Computed values

Formula  Symmetry  Case  Method  Strain energy [meV per atom]  ⟨σ∥⟩ (tension positive) [GPa]
Ge5Si  Imm2  +1.5% (001) biaxial strain, out-of-plane dimension fixed  GFN1-xTB (tight binding)  5.158  2.208